At the r²SCAN+U shifted to the HSE06 gap level, BaFe12O19 in P63/mmc shows a static refractive index n(0) of 2.28, a high-frequency dielectric constant of 5.18, a refractive index n (λ = 589 nm) of 2.41, a long-wavelength refractive-index anisotropy of 0.085, a birefringence at 589 nm of 0.098 and an Abbe no. of 12.
According to r²SCAN shifted to the HSE06 gap, rhombohedral KOsP2O8 in R-3 has a static refractive index n(0) of 1.89, a high-frequency dielectric constant of 3.58, a refractive index n (λ = 589 nm) of 2.02, a long-wavelength refractive-index anisotropy of 0.035, a birefringence at 589 nm of 0.116 and a photon energy hν at the 1 per micron onset of direct absorption of 2.40 eV.